Computed values

Compound & lab value & Theory & Average electron effective mass [mₑ] \\
\hline
hexagonal diamond silicon & Si (phase not stated): electron mass = 0.19 m_e (lowest value of the anisotropic mass) & SCC-DFTB (tight binding) & 0.10 \\